VWGe2Si2 (space group Cmmm) / SCAN / DOS within ~0.4 eV of E_F: 0.329 states/eV per atom
CsCl-type LiAg (space group Pm-3m) / r2SCAN meta-GGA / DOS within ~0.4 eV of E_F: 0.279 states/eV per atom / isotropic shear modulus μ (Hill approximation): 13.75 GPa / E_VRH: 37.51 GPa / stiffness matrix element C11: 50.31 GPa / stiffness matrix element C12: 43.84 GPa / stiffness matrix element C44: 31.97 GPa
Si₆GeCSn₄ (space group Pm, No. 6), 1 + 1 superlattice / revPBE / DOS within ~0.4 eV of E_F: 0.196 states/eV per atom
HfZrSe₂Te₂ (space group Pm, No. 6) / r2SCAN meta-GGA / DOS within ~0.4 eV of E_F: 0.177 states/eV per atom
Ta2MoWCN (space group P2/m), 2 + 2 superlattice / DFT (PBEsol) / DOS within ~0.4 eV of E_F: 0.450 states/eV per atom
ZrTiSi₂ (space group P2₁/m, No. 11) / LAK / DOS within ~0.4 eV of E_F: 0.334 states/eV per atom
Pt₂SeSTe₂ (space group P3m1, No. 156), 2 + 2 superlattice / PBE+D3(BJ) / DOS within ~0.4 eV of E_F: 0.296 states/eV per atom
HfZrTi₂Ge₄ (space group Pmm2, No. 25), 1 + 1 superlattice / DFT (PBE) / DOS within ~0.4 eV of E_F: 0.537 states/eV per atom